At the PBE+D3 level, a neutral P interstitial in CuPt-ordered In2PAs (R3m) (28-atom cell) shows a calculated largest eigenvalue gap in the neighborhood of the Fermi level of 0.450 eV and a calculated gap between the highest occupied and lowest unoccupied levels of 0.000 eV. According to MACE-MPA-0 (machine-learned potential), Mg2SnSiO6 (R3, no. 146) has a polycrystalline shear modulus in the Voigt-Reuss-Hill approximation of 84.70 GPa, an isotropic Young's modulus in the Voigt–Reuss–Hill (VRH) scheme of 214.9 GPa, a maximum zone-centre vibrational frequency of the computational cell of 679.3 cm-1, an energy of mixing ΔE_mix (reference states: MgSiO3 and MgSnO3, both in space group R-3) of 44.34 meV per atom, a VRH Poisson's ratio of 0.269 and a longitudinal wave velocity of the polycrystalline aggregate of 7.567 km/s. According to LDA, a (100) film of AlCu (about 11 Å thick, with Sn for the outermost Al) has a density of electronic states g(E) within roughly 0.2 eV on either side of the Fermi level of 0.290 states/eV per atom. According to r²SCAN+D3(BJ), a 2D sheet of As2SSe2 (Cm, no. 8) (thickness of 2 layers) (remark: doubtful) has an ionization energy of 5.30 eV. According to PBEsol, Se on the Cl site in potassium chloride (KCl) (1 in every 16 substituted) has a unit cell dimension a of 6.252 Å, an average distance from the impurity site to the 6 nearest atoms of 3.214 Å and a change in cell volume per atom of 1.414 %. At the vdW-DF-C09 level, a neutral Mg-on-Ti antisite in MgB2TiO6 (R-3, no. 148) (40-atom supercell, elemental reference states) (remark: doubtful: it includes the strain energy of another functional's geometry) shows a defect formation energy of 6.19 eV. According to HSE06, a chalcopyrite silver aluminum selenide(110) slab (I-42d, no. 122) (10.7 Å thin film) has a calculated band gap of 2.59 eV. As measured, bulk AgAlSe2 (chalcopyrite, I-42d) has a band gap of 2.55 eV. According to r2SCAN, N substituting for O in TiO2 (P3121) (1 in 18) (remark: doubtful: it includes the strain energy of another functional's geometry) has a substitution energy of 5.40 eV. According to PBE+D2, a B1 scandium nitride(110) slab (11.1 Å thin film) has a vacuum work function of 3.14 eV. At the PBE+D3(BJ) level, a rock-salt rubidium chloride(001) slab (9.8 Å thin film) shows an ionization energy of 6.02 eV. According to PET-OMat-S (machine-learned potential), PbSi3GeC5 (R3m, no. 160) has a volume per atom of 12.3 Å³ per atom. According to PBE, a B20 PtAl(001) slab (P2_13, no. 198) (9.8 Å thin film) has a mean nearest-neighbour (NN) spacing of 2.560 Å, a distance between the top and bottom atomic planes of the slab of 8.071 Å and a smallest interatomic separation of 2.522 Å.